{"compound": "clean W(110) surface", "system": "reaction WF6 → WF5* + F* at a full inhibitor layer of butanethiol (bound by BuSH → C4H9S* + ½ H2; 6.1 per nm²), 1.48 nm² cell", "method": "rev-vdW-DF2//r2SCAN+rVV10", "remark": "not checked against measurements; its electronic state is in doubt; the inhibitors move aside, over an unknown barrier; the top may be a constrained point on the way into the layer", "transition-state energy (relative to the separated reactants) [eV]": 2.53, "shift of the transition-state energy by the inhibitor (inhibited less uninhibited surface, each at its best site) [eV]": 4.10}